gallium zinc oxide (amorphous, 5 Ga per 1 Zn), Ga atom (neighbours O at 1.82, 1.82, 1.86 and 1.93 Å; nearest metal Ga at 2.82 Å; 3.41 Å from the defect) at an O vacancy (charge +1; the missing O was bonded to 2 Ga and 2 Zn; nearest metals Ga at 2.0 Å, Ga at 2.1 Å, Zn at 2.5 Å, Zn at 2.7 Å and Ga at 3.1 Å)
functional: LAK on r2SCAN geometries
remark: not checked against measurements; a learned potential made the glass; the isotropic part lacks core polarization; this form is never the stable one in HSE06
isotropic ⁶⁹Ga hyperfine coupling: 86.0 MHz
principal ⁶⁹Ga hyperfine value (smallest in size): 83.0 MHz
principal ⁶⁹Ga hyperfine value (middle in size): 83.0 MHz
principal ⁶⁹Ga hyperfine value (largest in size): 92.0 MHz

dissociative electron ionisation of an isolated AsO2 molecule giving neutral AsO, O⁺ and 2 outgoing electrons
functional: B2GP-PLYP-D3(BJ)//ωB97X-D3(BJ)
remark: not checked against measurements
thermochemical threshold energy at 0 K: 17.22 eV

V_OH defect (one H inside an O vacancy) in a-In-Ga-Zn-O with In:Ga:Zn = 3:1:2, averaged over sites
functional: r2SCAN meta-GGA
remark: a learned potential made the glass; not checked against measurements
reaction energy per H of filling the vacancy from H2 gas (negative if favourable) (charge 0 when empty and +1 when filled, Fermi level at the conduction band minimum): -0.77 eV
reaction energy per H of filling the vacancy from H2 gas (negative if favourable) (charge +2 when empty and +1 when filled, Fermi level at the conduction band minimum): -0.04 eV

gaseous Rh(MeCp)(C2H4)2⁺, doublet, cation of: bis(ethylene)(methylcyclopentadienyl)rhodium
functional: ωB97X-D3(BJ)
zero-point energy: 6.062 eV

O vacancy with two H inside, in amorphous InGaO (cation ratio In:Ga = 3:1), averaged over sites
functional: DD-PBE0
remark: a learned potential made the glass; not checked against measurements
transition level below conduction band (+2/0): -0.66 eV
transition level below conduction band (+2/0, after any downhill hop at each charge): -0.54 eV

(2×1)-reconstructed Si0.5Ge0.5(100) surface with each dimer atom terminated by one hydrogen atom, etch step (*Si)2(*SiH)Ge(OH) + H2O(g) + H2O(g) → (*Si)(*SiH)Ge(OH)2 + *SiH + H2O(g) (H2O breaking the Ge-Si back bond, with a second H2O as the proton's relay), site: Ge, initial bonds: O 1.81 Å, Si 2.40 Å, Si 2.41 Å, Si 2.46 Å, bond broken: 2.41 Å, cell area: 1.22 nm²
functional: transition-state theory on r2SCAN+rVV10
remark: this method missed its lab check on barriers; one random arrangement of the alloy
log10 of the rate constant of crossing the barrier in s⁻¹ (from the adsorbed state, 25 °C): -20.1
log10 of the rate constant of crossing the barrier in s⁻¹ (from the adsorbed state, 250 °C): -6.6
log10 of the rate constant of crossing the barrier in s⁻¹ (from the adsorbed state, 600 °C): 0.6

zinc-blende indium monophosphide [F-43m], Si substitutional on In (Si_In)
functional: DD-RSH-CAM
remark: this method missed its lab check
highest stable charge: 1 e
lowest stable charge: 0.00 e

bixbyite-structure In2O3(111) fluorinated to 3.4 F per nm², ligand transfer F* + Sn(acac)2 → acac* + SnF(acac), which hands acac to a top In atom (originally bonded to 3 O and 3 F), lateral cell area of 1.78 nm²
functional: RPBE//r2SCAN+rVV10
remark: not checked against measurements; the product has a lower form
reaction energy (from the separated reactants to the separated products): 0.59 eV
desorption energy of the gaseous product: -0.32 eV

AlBr2 on Al/Sc-terminated Al3Sc(111)
functional: r2SCAN+rVV10//rev-vdW-DF2
remark: the same calculation in rev-vdW-DF2 missed its lab check
formation energy (against Al(s), HBr(g) and H2(g)): -3.51 eV

the gas-phase ligand exchange Al(CH3CH(CH3)O)(CH3)2 + Si2H6 → AlH(CH3)2 + CH3CH(CH3)OSiH2SiH3
functional: CCSD(T)//ωB97X-D3(BJ)
remark: not checked against measurements
reaction enthalpy at 298 K: 64.1 kJ/mol

Br in place of one N atom 4.3 Å below the TiN(100) surface
functional: rev-vdW-DF2
height of Br above the clean surface's top atoms: -4.15 Å
displacement of Br from the lattice site: 0.15 Å
distance from Br to the nearest Ti: 2.37 Å
Bader charge of Br: -0.70 e
largest displacement of a host atom: 0.47 Å

gas-phase reaction MoF6 + H2 → MoHF5 + HF
functional: transition-state theory on PBE0-D3(BJ)
remark: not checked against measurements
log10 of the rate per molecule in s⁻¹ under 100 Pa of the co-reactant (200 °C): -12.9
log10 of the rate per molecule in s⁻¹ under 100 Pa of the co-reactant (300 °C): -9.8
log10 of the rate per molecule in s⁻¹ under 100 Pa of the co-reactant (400 °C): -7.7

N vacancy close to the GaN(1-100)/SiO2 interface, 1.8 Å deep in GaN, measured from interface 2, 4-fold coordinated by Ga
functional: TASK
remark: one site in one model; one charge is only metastable; the defect moves or rebonds away from this site; a charge may be bound only by the small cell; the same calculation in HSE06 missed its lab check
transition level above valence band of GaN (+3/+2): -1.38 eV

amorphous mixed oxide of indium, gallium and zinc in the atomic proportions 1:1:4, O atom (bonded to 2 In, 1 Ga and 1 Zn; 3.99 Å from the defect) at an O vacancy (charge 0; the missing O was bonded to 1 Ga and 2 Zn; nearest metals Zn at 1.5 Å, Ga at 1.6 Å, Zn at 1.8 Å, Zn at 3.4 Å and In at 3.6 Å)
functional: r2SCAN meta-GGA
remark: not checked against measurements; a learned potential made the glass; with the core hole its sign may differ
initial-state O 1s binding-energy shift (relative to its element's mean in the defect-free film): 0.49 eV
initial-state O 1s binding-energy shift (relative to the same atom without the defect): -0.06 eV

a vacancy of W beside an adatom of H in free-standing monolayer 2H-WSe2
functional: r2SCAN+rVV10
remark: not checked against measurements
formation energy when neutral (from H2 gas and bcc W): 5.23 eV

Si3Ge (P-4m2) with Bi on 6.25% of the Ge sites (7.5×10²⁰ cm⁻³), ordered alloy, periodic array of neutral dopants, at the undoped r2SCAN lattice, no spin-orbit coupling
functional: LAK on r2SCAN geometries
remark: not checked against measurements
energy of the conduction valley at 0.33 of the way from Γ to Z relative to the band edge (undoped host): 0.156 eV
change on doping in the energy of the conduction valley at 0.33 of the way from Γ to Z relative to the band edge: 0.122 eV